tetragonal Ca3Ga (space group P4/mmm, #123) was studied in PBEsol, where its lowest optical-branch frequency at the BZ center (negative for an imaginary mode) equals 86.66 cm-1.
monoclinic Mg3Cd2HgTe6 (space group Cm, #8) (+3% uniaxial strain along [100], other dimensions held) was studied in HSE06, where its calculated smallest direct gap equals 1.657 eV, its energy difference ΔE with respect to the unstrained lattice equals 5.405 meV/atom and its uniaxial stress (tension positive) equals 1.717 GPa.
trigonal Rh4NiMn5 (space group P3m1, #156) was studied in r2SCAN+rVV10, where its total magnetic moment per atom equals 2.1 μB per atom.
Within SevenNet-l3i5 (machine-learned potential), hexagonal TlCuO2 (space group P6_3/mmc, #194) is found to have a volume of 16 Å³ per atom.
Within r2SCAN, monoclinic Sn2Cd3STe4 (space group C2/m, #12) is found to have a Cd-site bond length averaged over the 6 nearest neighbours of 3.023 Å.
Within PBEsol, Ba2Sr2Se3Te (space group Pmmm) (+2% biaxial strain in the (001) plane) (remark: doubtful) is found to have an electron effective mass m* of 0.37 m₀.
cubic tetracobalt nitride (space group Pm-3m, #221) was studied in LDA, where its volume equals 10 Å³ per atom.
Within r2SCAN, trigonal RbCrVCl6 (space group P312, #149) is found to have a volume of 28 Å³ per atom.
rhombohedral MnNi7 (space group R-3m, #166) was studied in PBEsol, where its elastic modulus C13 equals 118.0 GPa, its elastic modulus C33 equals 404.7 GPa, its elastic modulus C44 equals 86.31 GPa, its max. Γ phonon freq. (computed cell) equals 310.6 cm-1, its largest local spin magnetic moment μ_spin equals 3.117 Bohr magnetons and its Poisson's ratio from the Hill-averaged bulk and shear moduli equals 0.298.
Cd2NiO3 (space group P-3m1) (spins up-up-down-down) was studied in LDA, where its largest local spin magnetic moment μ_spin equals 1.431 Bohr magnetons and its relative energy E_rel (ferromagnetic start = 0) equals 24.34 meV per Ni atom.
Within PET-OMat-S (machine-learned potential), rhombohedral Ca2Cu3As (space group R-3m, #166) is found to have an elastic modulus C44 of 27.19 GPa, a Poisson's ratio from the Hill-averaged bulk and shear moduli of 0.301, a polycrystalline longitudinal sound velocity of 4.288 km/s, a polycrystalline transverse sound velocity of 2.286 km/s and a Debye temperature from elastic constants of 289.7 K.
tetragonal SrBaBi (space group I4/mmm, #139) (on the lattice of SrBaSb) was studied in optB88-vdW, where its D(E) averaged from about 0.2 eV below to about 0.2 eV above E_F equals 0.465 states/eV per atom.
Sc3GeN (space group Pm-3m) was studied in LDA, where its volume equals 16 Å³ per atom.
Within MACE-MPA-0 (machine-learned potential), monoclinic Zn4CoIr7 (space group C2, #5) (remark: without LO-TO splitting) is found to have a highest phonon wavenumber at q = 0 (without LO–TO splitting) of 192 cm-1.
Within PBEsol, tetragonal Ti2CrIr2NiAl2 (space group P-4m2, #115) (on the lattice of Ti2CrIr2NiGa2) is found to have a D(E) averaged from about 0.2 eV below to about 0.2 eV above E_F of 0.544 states/eV per atom, a spin polarization ratio near the Fermi energy of -32.50 %, a largest local spin magnetic moment μ_spin of 1.410 Bohr magnetons, a magnetocrystalline anisotropy energy (MAE, easy axis positive) of -0.053 meV/atom, a volumetric magnetocrystalline anisotropy K_mc (positive for easy axis, negative for easy plane) of -0.634 MJ/m³ and an orbital contribution to the magnetic moment of the most magnetic element of 0.034 Bohr magnetons.
bromoform (CHBr3) (space group P6_3, #173) (at 8 GPa) was studied in PET-OMat-S+D3(BJ) (machine-learned potential), where its volume equals 17 Å³ per atom.
hexagonal Ti2PtCuAl2 (space group P-6m2, #187) (-0.8% uniaxial strain along [1-100]) was studied in r2SCAN, where its D(E) averaged from about 0.2 eV below to about 0.2 eV above E_F equals 0.819 states/eV per atom, its energy difference ΔE with respect to the unstrained lattice equals 0.681 meV/atom and its uniaxial stress (tension positive) equals -1.622 GPa.
Cs2InF5 (space group P4/mmm) (-1.5% biaxial strain in the (001) plane) was studied in PBEsol, where its volume equals 22 Å³ per atom.
Within r2SCAN, tetragonal CaFeRhP2 (space group I-4m2, #119) is found to have a volume of 15 Å³ per atom.
orthorhombic Ga3Al3N5P (space group Pmm2, #25) (-1% uniaxial strain along [010]) was studied in PBEsol, where its volume equals 12 Å³ per atom.
orthorhombic Ta3ZnN (space group Cmcm, #63) was studied in SevenNet-l3i5 (machine-learned potential), where its formation energy from the elements equals -0.5 eV/atom.
Within r2SCAN+D4, orthorhombic CuInSbO4 (space group Imma, #74) is found to have a formation energy from the elements of -1.2 eV/atom.
monoclinic BaCa4Te3Se2 (space group Cm, #8) (+2.4% biaxial strain in the (010) plane, other dimensions held) was studied in HSE06, where its calculated band gap E_g equals 2.4 eV.
rhombohedral Ba4SSe3 (space group R-3m, #166) was studied in PET-MAD-S 1.6 (machine-learned potential), where its volume equals 36 Å³ per atom.
Within r2SCAN, hexagonal Ti2TaC (space group P6_3/mmc, #194) (at 20 GPa) is found to have a cell length a of 2.910 Å, a cell parameter along the c axis of 14.16 Å, a mass per unit volume of 9.230 g/cc, an average nearest-neighbor distance of 2.267 Å, a smallest first-neighbour distance of titanium of 2.060 Å and a longest Ti–neighbour distance in the first coordination sphere of 2.060 Å.
tetragonal PdAgSn4 (space group P4/mmm, #123) was studied in PET-OMAD-S (machine-learned potential), where its formation energy from the elements equals -0.2 eV/atom.
Within HSE06+D3, triclinic C4H6N4O3Se2 (space group P-1, #2) is found to have a volume of 11 Å³ per atom.
Within WC, monoclinic Sc2CuAgO4 (space group C2/m, #12) is found to have an electron effective mass m* of 0.63 m₀.
Within HSE06, triclinic Sc2Al3SiGe (space group P1, #1) is found to have a calculated band gap E_g of 0.0 eV.
Within optB88-vdW, monoclinic TiAu6Pb (space group C2/m, #12) is found to have a calculated band gap E_g of 0.0 eV.
rhombohedral CB4Cl6O (space group R3m, #160) (at 1.5 GPa) was studied in optB88-vdW (remark: doubtful), where its electron effective mass m* equals 2.01 m₀.
Within PBEsol, double perovskite cesium sodium scandium chloride (remark: doubtful) is found to have a hole effective mass (harmonic mean over directions) of 1.660 m₀.